Computed values

| formula | case | theory | remark | highest filled level relative to the polar Pca21 phase's (aligned at the anions) [eV] | lowest empty level relative to the polar Pca21 phase's (aligned at the anions) [eV] |
|---|---|---|---|---|---|
| antipolar orthorhombic (Pbca) HfO2 co-doped with 9.38 cat.% Ga and 9.38 cat.% V | stress-free, Hf26Ga3V3O64 SQS supercell, one configuration | HSE06 on r²SCAN+rVV10 geometries | not checked against measurements | 0.02 | 0.00 |
| antipolar orthorhombic (Pbca) Hf0.5Zr0.5O2 co-doped with 3.12 cat.% Ga and 3.12 cat.% P | stress-free, Hf15Zr15GaPO64 SQS supercell, one configuration | HSE06 on r²SCAN+rVV10 geometries | not checked against measurements | -0.03 | -0.13 |
| antipolar orthorhombic (Pbca) ZrO2 co-doped with 3.12 cat.% Mg and 3.12 cat.% W | stress-free, Zr30MgWO64 SQS supercell, one configuration | HSE06 on r²SCAN+rVV10 geometries | not checked against measurements | -0.14 | -0.05 |
| tetragonal (P42/nmc) phase of HfO2 with cation-site La on 6.25% of cation sites and anion-site H on 3.12% of anion sites | stress-free, Hf30La2O62H2 SQS supercell, one configuration | HSE06 on r²SCAN+rVV10 geometries | not checked against measurements; the tetragonal cell is distorted, and is tetragonal only on average | 0.40 | 0.24 |
| tetragonal (P42/nmc) phase of Hf0.5Zr0.5O2 with cation-site La on 6.25% of cation sites and anion-site Cl on 3.12% of anion sites | stress-free, Hf15Zr15La2O62Cl2 SQS supercell, one configuration | HSE06 on r²SCAN+rVV10 geometries | not checked against measurements; the tetragonal cell is distorted, and is tetragonal only on average | 0.04 | 0.03 |
| non-polar orthorhombic (Pbcn) HfO2 with Sc on 6.25% of the cation sites and Mo on 3.12% of the cation sites | stress-free, one quasi-random Hf29Sc2MoO64 cell | HSE06 on r²SCAN+rVV10 geometries | not checked against measurements | -0.36 | 0.14 |
| monoclinic (P21/c) ZrO2 where V occupies 3.12% of the cation sites and N occupies 1.56% of the anion sites | stress-free, Zr31VO63N SQS supercell, one configuration | HSE06 on r²SCAN+rVV10 geometries | not checked against measurements | -0.10 | 0.02 |
| Se-doped monoclinic ZrO2 (P21/c) with Se on 1.56% of anion sites | Zr32O63Se periodic cell, no epitaxial constraint, relaxed lattice | HSE06 on r²SCAN+rVV10 geometries | not checked against measurements | 0.04 | -0.15 |
| monoclinic (P21/c) HfO2 with Y on 6.25% of the cation sites and Mo on 3.12% of the cation sites | stress-free, one quasi-random Hf29Y2MoO64 cell | HSE06 on r²SCAN+rVV10 geometries | not checked against measurements | 0.03 | -0.06 |
| P42/nmc tetragonal HfO2 containing 3.12% strontium and 6.25% tantalum on the metal sites | stress-free, Hf29Ta2SrO64 SQS supercell, one configuration | HSE06 on r²SCAN+rVV10 geometries | not checked against measurements; the tetragonal cell is distorted, and is tetragonal only on average | -0.08 | 0.07 |
| antipolar orthorhombic (Pbca) ZrO2 with N on 1.56% of the anion sites and F on 1.56% of the anion sites | Zr32O62NF periodic cell, no epitaxial constraint, relaxed lattice | HSE06 on r²SCAN+rVV10 geometries | not checked against measurements | 0.09 | -0.16 |
| Sc/W co-doped orthorhombic Pbcn HfO2 with 6.25% Sc and 3.12% W on the cation sites | stress-free, Hf29Sc2WO64 SQS supercell, one configuration | HSE06 on r²SCAN+rVV10 geometries | not checked against measurements | -0.36 | 0.19 |
| K-doped tetragonal (P42/nmc) HfO2 with K on 6.25% of cation sites and compensating vacancies on 4.69% of O sites | stress-free, Hf30K2O61 SQS supercell, one configuration | HSE06 on r²SCAN+rVV10 geometries | not checked against measurements; the polar phase is strongly distorted; the tetragonal cell is distorted, and is tetragonal only on average | -0.38 | 0.12 |
| La-doped monoclinic Hf0.25Zr0.75O2 (P21/c) with La on 12.5% of cation sites and charge-compensating vacancies on 3.12% of O sites | stress-free, Zr21Hf7La4O62 SQS supercell, one configuration | HSE06 on r²SCAN+rVV10 geometries | not checked against measurements; the polar phase is strongly distorted | -0.10 | -0.14 |
| monoclinic (P21/c) Hf0.5Zr0.5O2 where Y occupies 3.12% of the cation sites and H occupies 1.56% of the anion sites | stress-free, Zr16Hf15YO63H SQS supercell, one configuration | HSE06 on r²SCAN+rVV10 geometries | not checked against measurements | 0.01 | -0.23 |